* NbWS₂Se₂ in #156: HSE06 N(E) within ~0.4 eV of EF 0.310 states/eV per atom
* Sc₄Rh₂CuZn in #166: r2SCAN N(E) within ~0.4 eV of EF 0.597 states/eV per atom
* SrMnAsO₆ in #149: HSE06 (remark: doubtful: the run may have ended in a false, metastable or unconverged electronic or spin state) N(E) within ~0.4 eV of EF 0.138 states/eV per atom, spin polarization near the Fermi level 99.92 %
* BaRu₂Ge₂ in #70, neutral ruthenium-on-germanium antisite defect, simulation box of 30 atoms: HSE06 N(E) within ~0.4 eV of EF 0.280 states/eV per atom
* ZrVMo₂N₄ in #10: r2SCAN N(E) within ~0.4 eV of EF 0.448 states/eV per atom
* ScPtGaAl in #36, cadmium substituting for aluminum, 1 in every 8 substituted: PBEsol N(E) within ~0.4 eV of EF 0.434 states/eV per atom
* lead dioxide in #62: r²SCAN+rVV10 N(E) within ~0.4 eV of EF 0.533 states/eV per atom
* Ta6VC7 in R-3m: PBEsol N(E) within ~0.4 eV of EF 0.350 states/eV per atom, shear modulus (VRH average) 228.9 GPa, E_VRH 560.3 GPa, second-order elastic constant C11 630.4 GPa, second-order elastic constant C12 168.9 GPa, second-order elastic constant C13 217.8 GPa
* YPdZn in #157, hafnium substituting for yttrium, 1 in every 9 substituted: HSE06 N(E) within ~0.4 eV of EF 0.564 states/eV per atom
* HfTa3C2 in P-3m1, Na substituting for Hf, 25% Na: SCAN+rVV10 N(E) within ~0.4 eV of EF 0.512 states/eV per atom
* PdAu in C2/m, Cu substituting for Au, 1 in 18: HSE06 N(E) within ~0.4 eV of EF 0.455 states/eV per atom
* Pt5AgZn6 in Cmmm: HSE06 N(E) within ~0.4 eV of EF 0.180 states/eV per atom
* In₈GaSn₆ in #148, cadmium substituting for indium (13-fold site), 1 in every 16 substituted: SCAN+rVV10 N(E) within ~0.4 eV of EF 0.448 states/eV per atom
* Pd₂AgZn in #225, iron substituting for palladium, 1 in every 16 substituted: HSE06 N(E) within ~0.4 eV of EF 0.206 states/eV per atom, spin polarization near the Fermi level 2.01 %, net spin magnetic moment per cell 2.933 μ_B, max. atomic spin moment ms 3.244 μ_B
* triclinic iridium ditelluride: PBEsol N(E) within ~0.4 eV of EF 0.406 states/eV per atom
* TaPdZn2 in P4/mmm: OFR2 N(E) within ~0.4 eV of EF 0.435 states/eV per atom
* ordered Ta₀.₅Nb₀.₅W₃ in #65: HSE06 N(E) within ~0.4 eV of EF 0.334 states/eV per atom
* ThCr2Si2-type SrCo2Si2 in I4/mmm: GAM (remark: doubtful: it relaxed to a cell whose proportions differ from the given one's by over 8%) N(E) within ~0.4 eV of EF 0.662 states/eV per atom
* YSc₅Rh₃Pd₃ in #44: r²SCAN+D3(BJ) N(E) within ~0.4 eV of EF 0.553 states/eV per atom
* ordered W₀.₅Mo₀.₅Rh in #25, neutral molybdenum monovacancy, simulation box of 32 atoms: TM N(E) within ~0.4 eV of EF 0.842 states/eV per atom
* BaPtCu in #187, strontium substituting for barium, 1 in every 8 substituted: r²SCAN+D3(BJ)-ATM N(E) within ~0.4 eV of EF 0.395 states/eV per atom
* CaCu₂Zn₃ in #191, sodium substituting for calcium, 1 in every 6 substituted: HSEsol N(E) within ~0.4 eV of EF 0.362 states/eV per atom
* Hf₇PdN₈ in #8, dopants far apart: vdW-DF (remark: doubtful: a label or description may not fit the structure that was computed) N(E) within ~0.4 eV of EF 0.231 states/eV per atom
* Ti₄Ag₃ in #139: PBEsol N(E) within ~0.4 eV of EF 0.665 states/eV per atom
* Ca₅Ir₃O₁₂ in #189, zirconium substituting for calcium (7-fold site), 1 in every 10 substituted: PBEsol (remark: doubtful: the average over energy may be far from the value at the Fermi level itself, and can even change the other way) N(E) within ~0.4 eV of EF 0.466 states/eV per atom
* TaNi₆Ga in #187, neutral nickel monovacancy (site 1 of 2), simulation box of 24 atoms: HSE06 N(E) within ~0.4 eV of EF 0.344 states/eV per atom
* MoCoGe4 in Pmc21: r2SCAN N(E) within ~0.4 eV of EF 0.381 states/eV per atom
* In₂B₂As₃Sb in #1: OFR2 N(E) within ~0.4 eV of EF 0.163 states/eV per atom
* TiNi₇ in #187: LDA N(E) within ~0.4 eV of EF 1.369 states/eV per atom, spin polarization near the Fermi level -24.83 %, max. atomic spin moment ms 0.358 μ_B
* TaPd6Al in P4/mmm: rev-vdW-DF2 N(E) within ~0.4 eV of EF 0.221 states/eV per atom
* Ca₂Ag₃Ga₄Al in #115: r2SCAN N(E) within ~0.4 eV of EF 0.406 states/eV per atom
* Pd₃Sb₂S₂ in #199, neutral antimony monovacancy, simulation box of 28 atoms: r2SCAN N(E) within ~0.4 eV of EF 0.288 states/eV per atom